Simulation summary

formula & symmetry & system & functional & result \\
\hline
triclinic BaRhPdBi$_2$ & P$\bar{1}$, triclinic & Si$_{\mathrm{Bi}}$ center (5-fold site), 1 of 12 replaced & r2SCAN & lattice constant a 4.915 Å; lattice constant b 4.917 Å; lattice constant c 10.44 Å; mean distance from the doped site to its 5 nearest neighbours 2.396 Å; change in volume per atom -1.933 % \\
hexagonal HfZrCGe & P$\bar{6}$m2, hexagonal & Nb$_{\mathrm{Zr}}$ center, 1 of 8 replaced & r2SCAN & lattice constant a 3.304 Å; lattice constant c 13.57 Å; mean distance from the doped site to its 3 nearest neighbours 2.239 Å; change in volume per atom -0.978 % \\
rhombohedral Y$_2$LuAlO$_6$ & R$\bar{3}$, rhombohedral & Hf$_{\mathrm{Y}}$ center, 1 of 8 replaced & HSE06 & lattice constant a 5.566 Å; lattice constant c 13.36 Å; mean distance from the doped site to its 6 nearest neighbours 2.171 Å; change in volume per atom -1.584 % \\
monoclinic Mo$_2$SSe$_2$Te & Cm, monoclinic & As$_{\mathrm{Te}}$ center (site 2 of 2), 1 of 4 replaced & r²SCAN+D3(BJ) & lattice constant a 26.51 Å; lattice constant b 3.320 Å; lattice constant c 5.749 Å; mean distance from the doped site to its 3 nearest neighbours 2.529 Å; change in volume per atom -2.803 % \\
wurtzite GaP & P6$_3$mc, hexagonal & Se$_{\mathrm{Ga}}$ center, dopant: Se, 12.5% & r2SCAN & lattice constant a 3.882 Å; lattice constant c 6.419 Å; mean distance from the doped site to its 4 nearest neighbours 2.571 Å; change in volume per atom 3.541 % \\
tetragonal Al$_3$PAs$_2$ & I$\bar{4}$m2, tetragonal & - & r2SCAN & lattice constant a 3.966 Å; lattice constant c 16.82 Å \\
Ag2GaSnSe4 & I-4 & Mn substituting for Ag (site 1 of 2), 1 in 10 & r2SCAN & lattice constant a 6.028 Å; lattice constant c 12.05 Å; mean distance from the doped site to its 4 nearest neighbours 2.507 Å; change in volume per atom -0.359 % \\
orthorhombic BaYCuSe$_3$ & Cmcm, orthorhombic & Sr$_{\mathrm{Ba}}$ center, 1 of 6 replaced & r2SCAN & lattice constant a 4.156 Å; lattice constant b 13.95 Å; lattice constant c 10.65 Å; mean distance from the doped site to its 6 nearest neighbours 3.242 Å; change in volume per atom -0.877 % \\